Tetrakis(dimethylamido)hafnium adsorbed on a full inhibitor layer of imidazole (bound by imidazole + OH* → C3H3N2* + H2O; 3.3 per nm²) on a-HfO₂ (6.7 OH/nm²) (1.19 nm² cell) was studied in HSE06-D3(BJ)//r²SCAN+rVV10 (remark: not checked against measurements; one patch of a glass that a learned potential made), where its E_ads of the molecule (negative = bound) equals -1.50 eV.
Within rev-vdW-DF2//r²SCAN+rVV10, bis(cyclopentadienyl)nickel adsorbed on a full inhibitor layer of aniline (bound by aniline → C6H6N* + ½ H2; 4.5 per nm²), less one molecule per cell, on bare TiN(100) surface (1.78 nm² cell) (remark: not checked against measurements) is found to have an E_ads of the molecule (negative = bound) of -0.61 eV.